DFT results

When a neutral Sb-on-Pd antisite (5-fold site) in Sr2CaPd3Sb4 in P-4m2 (30-atom cell, from the pure elements) is calculated with r2SCAN+SOC (remark: doubtful: it includes the strain energy of another functional's geometry), the E_form is 2.3 eV.
When the (110) surface of Ti2ZnO in Cmcm (8.7 Å film) is calculated with HSE12s, the calculated E_g is 0.0 eV.
When V9Cu in Cmmm is calculated with MACE-MPA-0 (machine-learned potential), the ΔE_f is 0.0 eV per atom.
When the (001) surface of ScHfAg in Pnma (6.0 Å film) is calculated with WC (remark: doubtful: it includes the strain energy of another functional's geometry), the surface energy γ is 2.2 J/m².